Computed values

Boltzmann equation in PET-MAD, on a structure that the potential relaxed and DFT didn't predicts that ordered Mg0.5Hg0.5Te (I-42d) (temperature: 300) has a MLIP-BTE ⟨κ_lat⟩ at 300 K of 1.08 W/mK, a lattice thermal conductivity (LTC) along the highest-LTC direction, MLFF-based BTE, 300 K of 1.08 W/mK, a smallest eigenvalue of κ_lat (ML potential, phonon BTE, T = 300 K) of 1.07 W/mK, a max/min LTC anisotropy at 300 K (MLIP-BTE) of 1.01, an isotropic average of κl at 300 K in the absence of isotopic disorder (MLFF-based Boltzmann transport calculation) of 1.09 W/mK and an average phonon broadening relative to mode frequency at 300 K from the BTE with a machine-learning force field of 3.20 %. Boltzmann equation in PET-MAD, on a structure that the potential relaxed and DFT didn't predicts that the iridium antimonide IrSb2 (P21/c) (temperature: 300) has a MLIP-BTE ⟨κ_lat⟩ at 300 K of 14.26 W/mK, a lattice thermal conductivity (LTC) along the highest-LTC direction, MLFF-based BTE, 300 K of 16.23 W/mK, a smallest eigenvalue of κ_lat (ML potential, phonon BTE, T = 300 K) of 10.34 W/mK, a max/min LTC anisotropy at 300 K (MLIP-BTE) of 1.57, an isotropic average of κl at 300 K in the absence of isotopic disorder (MLFF-based Boltzmann transport calculation) of 14.41 W/mK and an average phonon broadening relative to mode frequency at 300 K from the BTE with a machine-learning force field of 0.31 %. Boltzmann equation in PET-OMat, on a structure that the potential relaxed and DFT didn't gives the barium nickel fluoride BaNi2F6 (P-31m) (temperature: 300, grain: 50) (remark: without scattering by spins) a MLIP-BTE ⟨κ_lat⟩ at 300 K of 2.74 W/mK, a lattice thermal conductivity (LTC) along the highest-LTC direction, MLFF-based BTE, 300 K of 2.90 W/mK, a smallest eigenvalue of κ_lat (ML potential, phonon BTE, T = 300 K) of 2.43 W/mK, a max/min LTC anisotropy at 300 K (MLIP-BTE) of 1.19, an isotropic average of κl at 300 K in the absence of isotopic disorder (MLFF-based Boltzmann transport calculation) of 2.75 W/mK and a MLIP lattice thermal conductivity in the a direction at 300 K from the phonon BTE of 2.90 W/mK. Boltzmann equation in PET-MAD, on a structure that the potential relaxed and DFT didn't predicts that the zinc telluride ZnTe (F-43m) (temperature: 300) has a MLIP-BTE ⟨κ_lat⟩ at 300 K of 28.24 W/mK, a lattice thermal conductivity (LTC) along the highest-LTC direction, MLFF-based BTE, 300 K of 28.24 W/mK, a smallest eigenvalue of κ_lat (ML potential, phonon BTE, T = 300 K) of 28.24 W/mK, a max/min LTC anisotropy at 300 K (MLIP-BTE) of 1.00, an isotropic average of κl at 300 K in the absence of isotopic disorder (MLFF-based Boltzmann transport calculation) of 29.60 W/mK and an average phonon broadening relative to mode frequency at 300 K from the BTE with a machine-learning force field of 0.95 %. Experimentally, it has a thermal conductivity of 0.18 W/(cm K) (300 K, lattice part). Boltzmann equation in PET-MAD, on a structure that the potential relaxed and DFT didn't predicts that the magnesium zinc phosphide Mg2ZnP2 (P3m1) (temperature: 300) has a MLIP-BTE ⟨κ_lat⟩ at 300 K of 2.18 W/mK, a lattice thermal conductivity (LTC) along the highest-LTC direction, MLFF-based BTE, 300 K of 2.48 W/mK, a smallest eigenvalue of κ_lat (ML potential, phonon BTE, T = 300 K) of 1.60 W/mK, a max/min LTC anisotropy at 300 K (MLIP-BTE) of 1.54, an isotropic average of κl at 300 K in the absence of isotopic disorder (MLFF-based Boltzmann transport calculation) of 2.22 W/mK and an average phonon broadening relative to mode frequency at 300 K from the BTE with a machine-learning force field of 3.99 %. Boltzmann equation in PET-MAD, on a structure that the potential relaxed and DFT didn't gives the strontium yttrium sulfide SrY2S4 (Pnma) (temperature: 300) a MLIP-BTE ⟨κ_lat⟩ at 300 K of 2.68 W/mK, a lattice thermal conductivity (LTC) along the highest-LTC direction, MLFF-based BTE, 300 K of 4.37 W/mK, a smallest eigenvalue of κ_lat (ML potential, phonon BTE, T = 300 K) of 1.51 W/mK, a max/min LTC anisotropy at 300 K (MLIP-BTE) of 2.90, an isotropic average of κl at 300 K in the absence of isotopic disorder (MLFF-based Boltzmann transport calculation) of 2.69 W/mK and an average phonon broadening relative to mode frequency at 300 K from the BTE with a machine-learning force field of 1.76 %. Boltzmann equation in PET-MAD, on a structure that the potential relaxed and DFT didn't gives Mg2SnSiAs4 (I-4) (temperature: 300) a MLIP-BTE ⟨κ_lat⟩ at 300 K of 15.49 W/mK, a lattice thermal conductivity (LTC) along the highest-LTC direction, MLFF-based BTE, 300 K of 15.72 W/mK, a smallest eigenvalue of κ_lat (ML potential, phonon BTE, T = 300 K) of 15.38 W/mK, a max/min LTC anisotropy at 300 K (MLIP-BTE) of 1.02, an isotropic average of κl at 300 K in the absence of isotopic disorder (MLFF-based Boltzmann transport calculation) of 15.90 W/mK and an average phonon broadening relative to mode frequency at 300 K from the BTE with a machine-learning force field of 0.60 %. Boltzmann equation in PET-MAD, on a structure that the potential relaxed and DFT didn't gives ordered Ga0.75Al0.25N (Pm) (temperature: 300) a MLIP-BTE ⟨κ_lat⟩ at 300 K of 126.95 W/mK, a lattice thermal conductivity (LTC) along the highest-LTC direction, MLFF-based BTE, 300 K of 150.02 W/mK, a smallest eigenvalue of κ_lat (ML potential, phonon BTE, T = 300 K) of 112.31 W/mK, a max/min LTC anisotropy at 300 K (MLIP-BTE) of 1.34, an isotropic average of κl at 300 K in the absence of isotopic disorder (MLFF-based Boltzmann transport calculation) of 137.12 W/mK and an average phonon broadening relative to mode frequency at 300 K from the BTE with a machine-learning force field of 0.30 %. Boltzmann equation in PET-OMat, on a structure that the potential relaxed and DFT didn't predicts that MnAs2O6 (P-31m) (temperature: 300) (remark: without scattering by spins) has a MLIP-BTE ⟨κ_lat⟩ at 300 K of 10.67 W/mK, a lattice thermal conductivity (LTC) along the highest-LTC direction, MLFF-based BTE, 300 K of 13.29 W/mK, a smallest eigenvalue of κ_lat (ML potential, phonon BTE, T = 300 K) of 5.45 W/mK, a max/min LTC anisotropy at 300 K (MLIP-BTE) of 2.44, an isotropic average of κl at 300 K in the absence of isotopic disorder (MLFF-based Boltzmann transport calculation) of 10.69 W/mK and a MLIP lattice thermal conductivity in the a direction at 300 K from the phonon BTE of 13.29 W/mK. Boltzmann equation in PET-MAD, on a structure that the potential relaxed and DFT didn't gives β-TaON (temperature: 300, grain: 20) a MLIP-BTE ⟨κ_lat⟩ at 300 K of 21.21 W/mK, a lattice thermal conductivity (LTC) along the highest-LTC direction, MLFF-based BTE, 300 K of 22.25 W/mK, a smallest eigenvalue of κ_lat (ML potential, phonon BTE, T = 300 K) of 19.87 W/mK, a max/min LTC anisotropy at 300 K (MLIP-BTE) of 1.12, an isotropic average of κl at 300 K in the absence of isotopic disorder (MLFF-based Boltzmann transport calculation) of 21.22 W/mK and an average phonon broadening relative to mode frequency at 300 K from the BTE with a machine-learning force field of 0.95 %. Boltzmann equation in PET-MAD, on a structure that the potential relaxed and DFT didn't gives ScAlCO (P63mc) (temperature: 300) a MLIP-BTE ⟨κ_lat⟩ at 300 K of 25.58 W/mK, a lattice thermal conductivity (LTC) along the highest-LTC direction, MLFF-based BTE, 300 K of 27.10 W/mK, a smallest eigenvalue of κ_lat (ML potential, phonon BTE, T = 300 K) of 22.55 W/mK, a max/min LTC anisotropy at 300 K (MLIP-BTE) of 1.20, an isotropic average of κl at 300 K in the absence of isotopic disorder (MLFF-based Boltzmann transport calculation) of 25.60 W/mK and an average phonon broadening relative to mode frequency at 300 K from the BTE with a machine-learning force field of 0.96 %. Boltzmann equation in PET-MAD, on a structure that the potential relaxed and DFT didn't predicts that the cadmium indium selenide CdIn2Se4 (I-42m) (temperature: 300) has a MLIP-BTE ⟨κ_lat⟩ at 300 K of 4.20 W/mK, a lattice thermal conductivity (LTC) along the highest-LTC direction, MLFF-based BTE, 300 K of 4.50 W/mK, a smallest eigenvalue of κ_lat (ML potential, phonon BTE, T = 300 K) of 3.59 W/mK, a max/min LTC anisotropy at 300 K (MLIP-BTE) of 1.25, an isotropic average of κl at 300 K in the absence of isotopic disorder (MLFF-based Boltzmann transport calculation) of 4.27 W/mK and an average phonon broadening relative to mode frequency at 300 K from the BTE with a machine-learning force field of 1.09 %.